DFT results

* ZrHf2N2O3 (space group Amm2): r2SCAN me* 1.24 mₑ
* Pb5GaSTe5 (space group P1), far pair: PBEsol (remark: doubtful: the reference from which the result counts may be unsound) defect–defect interaction energy (negative if attractive) -0.262 eV
* Li3NbO4 (space group P2/c), Zn substituting for Li (site 2 of 3), 1 in 12: HSE06 substitution energy 3.27 eV
* Sr2Pd6CuAg3 (space group P-6m2): BEEF-vdW DOS near EF (about ±0.4 eV) 0.408 states/eV per atom, ΔE_mix vs. P6/mmm SrPd3Cu2 and P6/mmm SrPd3Ag2 10.54 meV per atom
* SnHf3Se6Te2 (space group Cm), nanosheet, 1 layer: r²SCAN+D3(BJ)+SOC (remark: doubtful: it includes the strain energy of another functional's geometry) formation energy per atom -1.04 eV/atom
* (101)-oriented GaRhSr surface (space group P4/nmm), 15.0 Å film: r²SCAN+SOC (remark: doubtful: it includes the strain energy of another functional's geometry) E_surf 1.06 J m⁻²
* Sn3S4Se2 (space group C2/m): LDA average volume per atom 22.6 Å^3/atom
* AlFeGd3S7 (space group P6_3): HSE06 maximum site-projected spin moment 6.864 μ_B
* enargite-type Cu3PSe4, substitutional C on the P site (C_P), 1 in 4: LDA (remark: doubtful: it includes the strain energy of another functional's geometry) substitution energy 2.61 eV
* NbTa10, thin film exposing the (001) face, about 7 Å thick ({510} on the underlying cubic axes), with W for the outermost Ta: r2SCAN DOS near EF (about ±0.2 eV) 0.941 states/eV per atom
* (110)-oriented Ni4Pt surface (space group I4/m), 8.0 Å film: HSE06 net magnetization 0.85 μB/atom
* (001)-oriented VTiGe surface (space group I4/mmm), 13.8 Å film: v2-sregTM workfunction 3.54 eV